Calculated properties

According to GGA-PBEsol, a (100) thin film of GeSiN<sub>2</sub>O (roughly 10 angstroms thick, using the ordered phase's crystallographic axes, outermost nitrogen atoms replaced by arsenic) has a calculated electronic band gap of 1.4 eV.
At the r²SCAN level, Sc<sub>3</sub>InGa<sub>2</sub>N<sub>6</sub> (space group Cm) shows a static relative permittivity of 51.
At the GGA-PBEsol level, the (110) facet of full-Heusler LiPd<sub>2</sub>Ge (film thickness 6.4 Å) shows an E<sub>surf</sub> of 1.0 J/m².
At the HSE level, the (0001) facet of rhodium(III) oxide (Rh<sub>2</sub>O<sub>3</sub>) (space group R-3c) (film thickness 9.4 Å) shows a VBM depth below vacuum of 6.1 eV.